Computed values

Compound, Space group, Case, Theory, Remark, Surface energy σ [J m-2]
Mg2RhSi, P63/mmc, "(10-10) surface, 7.2 Å film", r²SCAN+SOC, doubtful: it includes the strain energy of another functional's geometry, 1.70
ordered AlP0.25As0.75, "P3m1, No. 156", "(11-20) surface, 9.9-Å-thick slab", DFT-HSE06, -, 0.76
Al4CuMo, "P4/mmm, No. 123", "(101) surface, 6.7-Å-thick slab", PET-OMAD-S (machine-learned potential), "doubtful: the cells may differ in a second way, such as a distortion that only some of them made, so their differences needn't come from the stated change", 1.01
ScRbO2, "I-42d, No. 122", "(110) surface, 8.4-Å-thick slab", DFT-r2SCAN, -, 1.05
TaSr2RbO5, "Immm, No. 71", "(010) surface, 12.5-Å-thick slab", SevenNet-0 (machine-learned potential), -, 0.89
MgScPt, P-62m, "(10-10) surface, 12.3 Å film", DFT-HSE06, doubtful: it includes the strain energy of another functional's geometry, 1.29
GaIrTiMg, "F-43m, No. 216", "(110) surface, 10.9-Å-thick slab", GAM, doubtful: it includes the strain energy of another functional's geometry, 2.15
CuNi3Co3, "P6_3/m, No. 176", "(0001) surface, 10.0-Å-thick slab", DFT (LDA), doubtful: it includes the strain energy of another functional's geometry, 2.84
Ti4MoN4, I4/m, "(101) surface, 10.7 Å film", PET-OMat-S (machine-learned potential), -, 2.05
NiPd2Pt3Co4, "P4/mmm, No. 123", "(110) surface, 5.6-Å-thick slab", DFT-HSE06, doubtful: it includes the strain energy of another functional's geometry, 1.63
Na6AsBi, "P-6m2, No. 187", "(11-20) surface, 13.1-Å-thick slab", PET-MAD-S 1.6 (machine-learned potential), -, 0.40
InAuPt2La3Mg2, "Amm2, No. 38", "(010) surface, 13.2-Å-thick slab", DFT-HSE06, doubtful: it includes the strain energy of another functional's geometry, 1.14
AlRhFeHf, "F-43m, No. 216", "(110) surface, 6.5-Å-thick slab", DFT-r2SCAN, doubtful: it includes the strain energy of another functional's geometry, 2.19
Al5Ir4Nb, "P4/mmm, No. 123", "(110) surface, 8.4-Å-thick slab", DFT-PBEsol, -, 2.18
Bi2InY, "P4/mmm, No. 123", "(110) surface, 5.9-Å-thick slab", DFT-PBEsol, -, 0.50
Nb3AsP2, "Fdd2, No. 43", "(100) surface, 5.9-Å-thick slab", DFT-r2SCAN, doubtful: it includes the strain energy of another functional's geometry, 2.10